Simulation summary

[r²SCAN+rVV10] RhNaTe2 (No. 164): ΔE_f = -0.69 eV/atom
[phonons at Γ and the response to a field (r²SCAN+rVV10)] chalcostibite copper antimony disulphide (No. 62), temperature: 600, carriers: electrons, doping: 19: ε_static as supplied to AMSET = 23.0, effective polar optical phonon energy = 24 meV
[DFT-r2SCAN] scheelite-type KTcO4 (I41/a): compression modulus = 25 GPa
[r²SCAN, at 300 K with vibrations] Rh5ThP2 (No. 71): V(300 K) from r2SCAN with phonon contributions = 15.70 Å3/atom